| Compound | Symmetry | Case | Method | Remark | Result |
|---|---|---|---|---|---|
| BaSrAg₄O₄ | I4̄m2, #119 | - | MACE-MPA-0 (machine-learned potential) | doubtful: the cell and its end members may not have kept one structure | energy of mixing from BaAg2O2 and SrAg2O2 in the I41/amd structure 8.171 meV/atom |
| α-Nb₂C(100) surface | Pnma, #62 | 21.7 Å slab | DFT (PBEsol) | - | work function 3.3 eV |
| Mg₃ZnSe₄ | Pm3̄m, #221 | - | optB88-vdW | doubtful: the cell and its end members may not have kept one structure | energy of mixing from MgSe and ZnSe in the Fm-3m structure 9.813 meV/atom |
| SbFeO₃ | R3m, #160 | - | SCAN | - | calculated widest gap near the Fermi level 1.744 eV; calculated gap between filled and empty levels 1.744 eV |